Simulation summary

Sc4PS3 (Pm-3m); PET-OMAD-S (machine-learned potential); shear modulus (Hill average) 61.81 GPa; Young's modulus (Hill average) 155.2 GPa; highest zone-centre vibration of the computed cell 361.8 cm⁻¹; energy of mixing from ScS and ScP in the Fm-3m structure -36.72 meV/atom; Poisson's ratio (Hill average) 0.256; longitudinal speed of sound in a polycrystal 7.151 km/s
KRbSnCl6 (P3m1); LDA; shear modulus (Hill average) 5.72 GPa; Young's modulus (Hill average) 15.70 GPa; highest zone-centre vibration of the computed cell 304.5 cm⁻¹; Poisson's ratio (Hill average) 0.371
Y3RuNi2 (P4/mmm); SevenNet-0 (machine-learned potential); shear modulus (Hill average) 23.33 GPa; Young's modulus (Hill average) 64.96 GPa; elastic constant C11 153.5 GPa; elastic constant C12 78.81 GPa; elastic constant C13 75.96 GPa; elastic constant C33 137.2 GPa
InGaB3As5 (Cm); PET-MAD-S 1.6 (machine-learned potential); shear modulus (Hill average) 66.03 GPa; Young's modulus (Hill average) 161.0 GPa; highest zone-centre vibration of the computed cell 602.2 cm⁻¹; energy of mixing from InGa4As5 and InB4As5 in the Imm2 structure 66.39 meV/atom; Poisson's ratio (Hill average) 0.219; Vickers hardness (empirical estimate) 9.971 GPa
CaZn3V2O8 (R-3m); PET-OMat-S (machine-learned potential); shear modulus (Hill average) 52.76 GPa; Young's modulus (Hill average) 141.4 GPa; highest zone-centre vibration of the computed cell 692.3 cm⁻¹; energy of mixing from Ca2VO4 and Zn2VO4 in the Fd-3m structure 13.93 meV/atom; Poisson's ratio (Hill average) 0.340; longitudinal speed of sound in a polycrystal 6.786 km/s
Mg4CuAg3Al4 (P2/m); SevenNet-0 (machine-learned potential); shear modulus (Hill average) 21.39 GPa; Young's modulus (Hill average) 58.33 GPa; highest zone-centre vibration of the computed cell 416.0 cm⁻¹; energy of mixing from MgCuAl and MgAgAl in the Imma structure 0.987 meV/atom; Poisson's ratio (Hill average) 0.363; longitudinal speed of sound in a polycrystal 4.669 km/s
BaFe2Sb2 (I4/mmm); PET-OMat-S (machine-learned potential) (remark: not the ground state); shear modulus (Hill average) 24.76 GPa; Young's modulus (Hill average) 64.85 GPa; elastic constant C11 109.9 GPa; elastic constant C12 31.58 GPa; elastic constant C13 49.12 GPa; elastic constant C33 55.61 GPa
Ag2SnSSe2 (Cmc2_1); GGA-PBEsol; shear modulus (Hill average) 13.36 GPa; Young's modulus (Hill average) 36.90 GPa; Poisson's ratio (Hill average) 0.382; longitudinal speed of sound in a polycrystal 3.511 km/s; transverse speed of sound in a polycrystal 1.537 km/s; elastic Debye temperature 175.1 K
SnGe2C (R3m); PET-OMAD-S (machine-learned potential); shear modulus (Hill average) 50.95 GPa; Young's modulus (Hill average) 128.3 GPa; elastic constant C11 166.6 GPa; elastic constant C12 52.31 GPa; elastic constant C13 41.71 GPa; elastic constant C33 193.5 GPa
Zr2TaVN4 (P3m1); MACE-MPA-0 (machine-learned potential); shear modulus (Hill average) 136.7 GPa; Young's modulus (Hill average) 348.3 GPa; elastic constant C11 468.2 GPa; elastic constant C12 154.1 GPa; elastic constant C13 152.9 GPa; elastic constant C33 453.8 GPa
YInCO (P6_3mc); MACE-MPA-0+D3(BJ) (machine-learned potential); shear modulus (Hill average) 52.68 GPa; Young's modulus (Hill average) 137.2 GPa; elastic constant C11 219.5 GPa; elastic constant C12 95.17 GPa; elastic constant C13 65.29 GPa; elastic constant C33 166.8 GPa
RbLiMg3O4 (Cm); SevenNet-l3i5+D3(BJ) (machine-learned potential); shear modulus (Hill average) 42.17 GPa; Young's modulus (Hill average) 106.0 GPa; Poisson's ratio (Hill average) 0.257; longitudinal speed of sound in a polycrystal 6.220 km/s; transverse speed of sound in a polycrystal 3.558 km/s; elastic Debye temperature 504.5 K